Computed values

GaAl₂As₃ [P3m1] ((112̄0) biaxial strain, ε = -2%) was studied in PBEsol, where its energy difference ΔE with respect to the unstrained lattice equals 8.676 meV per atom and its mean in-plane stress σ∥ (positive = tensile) equals -3.046 GPa. CaCu5-type LaNi₅ was studied in PBE, where its net spin moment equals 0.20 μB/atom. rhombohedral LaFeO₃ [R3̄c] was studied in PBEsol, where its calculated minimum direct energy gap equals 0.441 eV. ZrTeSe₄ [Cmmm] (at 1.5 GPa) was studied in PBEsol, where its calculated band-gap energy equals 0.00 eV.